| Compound | Symmetry | Case | Method | Remark | Surface energy [J/m²] |
|---|---|---|---|---|---|
| karelianite (V2O3) | - | (0001) surface plane, 4.7 Å slab | r2SCAN+D3(BJ)-ATM | doubtful: it includes the strain energy of another functional's geometry | 1.77 |
| c-Na3PS4 | - | (001) surface plane, 6.9 Å slab | PBE+D3(BJ) | doubtful: it includes the strain energy of another functional's geometry | 0.48 |
| FeTi2S4 | C2/m | (001) surface, 5.0 Å film | PBE | doubtful | 1.39 |
| trigonal MnFeTe2 | P-3m1 | (11-20) surface plane, 6.1 Å slab | PET-OMat-S (machine-learned potential) | - | 0.54 |